DFT results

Crystal; Symmetry; Case; Method; Remark; Result
SrZn11; I41/amd; r2SCAN structure; r²SCAN with spin–orbit coupling; -; "ρλ along the a axis at constant λ 22.9 ×10⁻¹⁶ Ω m²; resistivity–mean free path product for transport along c, constant-λ approximation 27.0 ×10⁻¹⁶ Ω m²; resistivity × mean free path (constant MFP, based on direction-averaged conductivity) 24.1 ×10⁻¹⁶ Ω m²"
Nb4B3C2; Cmcm; r2SCAN structure, axes c < a < b; r²SCAN with spin–orbit coupling; -; "ρλ along the a axis at constant λ 16.5 ×10⁻¹⁶ Ω m²; ρ₀λ product along b (constant mean free path approximation) 63.5 ×10⁻¹⁶ Ω m²; resistivity–mean free path product for transport along c, constant-λ approximation 15.7 ×10⁻¹⁶ Ω m²; resistivity × mean free path (constant MFP, based on direction-averaged conductivity) 21.4 ×10⁻¹⁶ Ω m²"
orthorhombic Y5Ge4; Cmce, no. 64; relaxed using the r2SCAN functional, b the shortest axis and a the longest; r²SCAN; -; "ρλ along the a axis at constant λ 326 ×10⁻¹⁶ Ω m²; ρ₀λ product along b (constant mean free path approximation) 25.6 ×10⁻¹⁶ Ω m²; resistivity–mean free path product for transport along c, constant-λ approximation 23.9 ×10⁻¹⁶ Ω m²; resistivity × mean free path (constant MFP, based on direction-averaged conductivity) 35.8 ×10⁻¹⁶ Ω m²"
hexagonal MgNi6Ge6; P6/mmm, no. 191; r2SCAN lattice parameters and atomic positions; r²SCAN with spin–orbit coupling; -; "ρλ along the a axis at constant λ 20.2 ×10⁻¹⁶ Ω m²; resistivity–mean free path product for transport along c, constant-λ approximation 7.85 ×10⁻¹⁶ Ω m²; resistivity × mean free path (constant MFP, based on direction-averaged conductivity) 13.2 ×10⁻¹⁶ Ω m²"
CsCl-type ScAl; -; -; LAK; not checked against measurements; resistivity–mean free path product, constant-λ approximation 20.1 ×10⁻¹⁶ Ω m²
hexagonal CaHg3; P6_3/mmc, no. 194; r2SCAN lattice parameters and atomic positions; r²SCAN; -; "ρλ along the a axis at constant λ 13.4 ×10⁻¹⁶ Ω m²; resistivity–mean free path product for transport along c, constant-λ approximation 11.2 ×10⁻¹⁶ Ω m²; resistivity × mean free path (constant MFP, based on direction-averaged conductivity) 12.6 ×10⁻¹⁶ Ω m²"
CaAuCd; Pnma; r2SCAN structure, axes b < a < c; LAK; -; "ρλ along the a axis at constant λ 19.4 ×10⁻¹⁶ Ω m²; ρ₀λ product along b (constant mean free path approximation) 14.2 ×10⁻¹⁶ Ω m²; resistivity–mean free path product for transport along c, constant-λ approximation 18.1 ×10⁻¹⁶ Ω m²; resistivity × mean free path (constant MFP, based on direction-averaged conductivity) 16.9 ×10⁻¹⁶ Ω m²"
orthorhombic PtSi; Pnma; -; TASK; "not checked against measurements; the lattice has imaginary phonons at 295 K in one or more functionals"; "ρλ along the a axis at constant λ 13.9 ×10⁻¹⁶ Ω m²; ρ₀λ product along b (constant mean free path approximation) 17.4 ×10⁻¹⁶ Ω m²; resistivity–mean free path product for transport along c, constant-λ approximation 18.8 ×10⁻¹⁶ Ω m²; (ρ₀λ)_avg, average over transport directions, constant mean free path 16.4 ×10⁻¹⁶ Ω m²"
D023 zirconium trialuminide; -; r2SCAN lattice parameters and atomic positions; LAK; -; "ρλ along the a axis at constant λ 16.3 ×10⁻¹⁶ Ω m²; resistivity–mean free path product for transport along c, constant-λ approximation 29.7 ×10⁻¹⁶ Ω m²; resistivity × mean free path (constant MFP, based on direction-averaged conductivity) 19.2 ×10⁻¹⁶ Ω m²"
hexagonal SrAu5; P6/mmm, no. 191; -; RPBE; not checked against measurements; "ρλ along the a axis at constant λ 16.4 ×10⁻¹⁶ Ω m²; resistivity–mean free path product for transport along c, constant-λ approximation 8.99 ×10⁻¹⁶ Ω m²; (ρ₀λ)_avg, average over transport directions, constant mean free path 12.9 ×10⁻¹⁶ Ω m²"
Hf2Pd; I4/mmm; r2SCAN structure; r²SCAN with spin–orbit coupling; -; "ρλ along the a axis at constant λ 12.1 ×10⁻¹⁶ Ω m²; resistivity–mean free path product for transport along c, constant-λ approximation 12.7 ×10⁻¹⁶ Ω m²; resistivity × mean free path (constant MFP, based on direction-averaged conductivity) 12.3 ×10⁻¹⁶ Ω m²"
HfNiGa; P-62m; r2SCAN structure; r²SCAN; -; "ρλ along the a axis at constant λ 352 ×10⁻¹⁶ Ω m²; resistivity–mean free path product for transport along c, constant-λ approximation 8.85 ×10⁻¹⁶ Ω m²; resistivity × mean free path (constant MFP, based on direction-averaged conductivity) 25.3 ×10⁻¹⁶ Ω m²"
orthorhombic BaIrIn4; Pmma, no. 51; relaxed using the r2SCAN functional, b the shortest axis and a the longest; GGA-PBEsol; -; "ρλ along the a axis at constant λ 28.6 ×10⁻¹⁶ Ω m²; ρ₀λ product along b (constant mean free path approximation) 20.8 ×10⁻¹⁶ Ω m²; resistivity–mean free path product for transport along c, constant-λ approximation 39.6 ×10⁻¹⁶ Ω m²; resistivity × mean free path (constant MFP, based on direction-averaged conductivity) 27.7 ×10⁻¹⁶ Ω m²"
orthorhombic yttrium tritelluride; Cmcm, no. 63; DFT-r2SCAN optimised structure, a_0 < c_0 < b_0; LAK; without dispersion, so weakly bound layers or chains may lie too far apart; "ρλ along the a axis at constant λ 14.3 ×10⁻¹⁶ Ω m²; ρ₀λ product along b (constant mean free path approximation) 3480 ×10⁻¹⁶ Ω m²; resistivity–mean free path product for transport along c, constant-λ approximation 14.2 ×10⁻¹⁶ Ω m²; resistivity × mean free path (constant MFP, based on direction-averaged conductivity) 21.3 ×10⁻¹⁶ Ω m²"
Pt2Al; Pmma; r2SCAN structure, axes b < c < a; LAK; -; "ρλ along the a axis at constant λ 51.5 ×10⁻¹⁶ Ω m²; ρ₀λ product along b (constant mean free path approximation) 40.1 ×10⁻¹⁶ Ω m²; resistivity–mean free path product for transport along c, constant-λ approximation 72.3 ×10⁻¹⁶ Ω m²; resistivity × mean free path (constant MFP, based on direction-averaged conductivity) 51.6 ×10⁻¹⁶ Ω m²"
tetragonal Sc2Ni2Sn; P4/mbm, no. 127; r2SCAN lattice parameters and atomic positions; GGA-PBEsol; -; "ρλ along the a axis at constant λ 17.4 ×10⁻¹⁶ Ω m²; resistivity–mean free path product for transport along c, constant-λ approximation 7.73 ×10⁻¹⁶ Ω m²; resistivity × mean free path (constant MFP, based on direction-averaged conductivity) 12.3 ×10⁻¹⁶ Ω m²"